DFT results

[MoO₂(C₃H₂O₄)(C₃H₃O₄)(H₂O)]⁻ dissolved in water, distorted octahedral, singlet, ligand bound by 3 carboxyl O, protonated at carboxyl O; ligand, in any protonation state: malonate by ωB97M-V/SMD//B3LYP-D4 with no outer waters → IAO partial charge of Mo 1.87 e, IAO-derived net charge of bound C₃H₂O₄ -1.24 e, IAO-derived net charge of bound C₃H₃O₄ -0.55 e, average oxo ligand charge (IAO) -0.57 e, net charge of the inner-sphere water molecule in the intrinsic atomic orbital basis 0.06 e, most positive H atomic charge (IAO) 0.425 e